First-principles data

GGA-PBEsol gives hexagonal BiInS$_{2}$ (P$\bar{6}$m2) (pressurized to 1.5 GPa) a cell volume per atom of 27 Å^3/atom.
optB88-vdW predicts that rhombohedral LiAsF$_{6}$ (R$\bar{3}$) has a cell volume per atom of 11 Å^3/atom.
MACE-MPA-0 (machine-learned potential) predicts that tetragonal Mg$_{2}$MnLa (P4/mmm) has a ΔE$_{f}$ of 0.1 eV per atom.
DFT-LDA predicts that Pb2SnGe (P-4m2) (remark: without LO-TO splitting) has a highest phonon wavenumber at q = 0 (without LO–TO splitting) of 181 cm-1.
GGA-PBEsol predicts that orthorhombic HfSc$_{2}$SrO$_{6}$ (Imm2) ((001)-plane biaxial strain: +1.5%, cell clamped out of plane) has a m$_{h}$* (harmonic average over directions) of 1.248 m_0, an elastic strain energy of 5.051 meV atom⁻¹ and an average in-plane stress (σ$_{xx}$ + σ$_{yy}$)/2 (tensile > 0) of 4.170 GPa.
DFT-LDA gives MgZnCl4 (P-4m2) a lowest zone-center optical phonon frequency (negative if imaginary) of 44.21 cm-1.
MACE-MPA-0 (machine-learned potential) gives wurtzite AlN (P6$_{3}$mc) (under biaxial strain of -1% in the (0001) plane) an elastic strain energy of 2.937 meV atom⁻¹ and an average in-plane stress (σ$_{xx}$ + σ$_{yy}$)/2 (tensile > 0) of -4.525 GPa.
HSE06@PBE predicts that cubic Ta$_{2}$LiRbO$_{6}$ (Fm$\bar{3}$m) has a theoretical bandgap energy of 4.0 eV.